Computed values

r²SCAN gives B8S15 (space group Cm) a density of 1.22 g/cm³, an energy above competing phases of 14 meV/atom and a cohesive energy of 4.53 eV/atom.
r2SCAN+rVV10 predicts that orthorhombic Bi2O2(TeO3) (space group No. 36) has a density of 8.37 g/cm³, an energy above competing phases of 29 meV/atom and a cohesive energy of 4.03 eV/atom. In experiments on Bi2O2(TeO3) (smirnite, Aem2), the density is 7.78 g/cm³ (specific gravity).
r2SCAN+U gives orthorhombic Ni3MnO4 (nickel manganese oxide) (space group No. 47) a density of 6.39 g/cm³ and an energy above competing phases of 18 meV/atom.
r²SCAN predicts that rhombohedral ordered Hf0.5Ti0.5Cl (space group No. 160) has a density of 5.84 g/cm³, an energy above competing phases of 11 meV/atom, a cohesive energy of 4.84 eV/atom and a states at Fermi level of 0.18 per eV per atom.
r2SCAN+rVV10 gives orthorhombic Pb3O2(CO3) (space group No. 62) a density of 7.99 g/cm³, an energy above competing phases of 11 meV/atom and a cohesive energy of 4.89 eV/atom.
r2SCAN+rVV10 gives tetragonal NaCuTe2 (sodium copper telluride) (space group No. 129) a density of 5.65 g/cm³, an energy above competing phases of 34 meV/atom, a cohesive energy of 3.01 eV/atom and a states at Fermi level of 0.39 per eV per atom.
r²SCAN predicts that K2W4O13 (space group P6) has a density of 6.16 g/cm³, an energy above competing phases of -4 meV/atom and a cohesive energy of 6.08 eV/atom.
r²SCAN gives orthorhombic SrHg2Sb (strontium mercury antimonide) (space group No. 63) a density of 8.96 g/cm³, a cohesive energy of 1.86 eV/atom and a states at Fermi level of 0.29 per eV per atom.
r²SCAN predicts that orthorhombic ordered Rb0.5Na0.5MgF3 (space group No. 36) has a density of 3.56 g/cm³, an energy above competing phases of 31 meV/atom and a cohesive energy of 4.55 eV/atom.
r²SCAN predicts that Ir3Zn2Ge (space group P-3m1) has a density of 15.82 g/cm³ and an energy above competing phases of -5 meV/atom.
r2SCAN+rVV10 predicts that orthorhombic zirconium diiodide (space group No. 31) has a density of 5.94 g/cm³ and a cohesive energy of 4.01 eV/atom.
r²SCAN gives hexagonal YCuSi (yttrium copper silicide) (space group No. 187) a density of 5.31 g/cm³, an energy above competing phases of 24 meV/atom and a states at Fermi level of 0.50 per eV per atom.